Within PBEsol on r2SCAN geometries, dissolved Pd in Al3Sc [Pm-3m] (rich limits set by the pure elements or spontaneous vacancies, ignoring other compounds) (remark: the same calculation in r2SCAN missed its lab check) is found to have an equilibrium activation energy of diffusion by Al vacancies, from its most stable site (Al-rich) of 3.06 eV and an equilibrium activation energy of diffusion by Al vacancies, from its most stable site (Sc-rich) of 2.43 eV.
Sn dissolved in tetragonal titanium trialuminide [#139] (rich limits from the elemental reference phases or the onset of spontaneous vacancy formation, neglecting secondary compound phases) was studied in optB86b-vdW on r2SCAN geometries (remark: the same calculation in r2SCAN missed its lab check; this route is in doubt), where its equilibrium activation energy of diffusion by Al vacancies, from its most stable site (Ti-rich) equals 2.43 eV and its equilibrium activation energy of diffusion by Al vacancies, from its most stable site (Al-rich) equals 2.96 eV.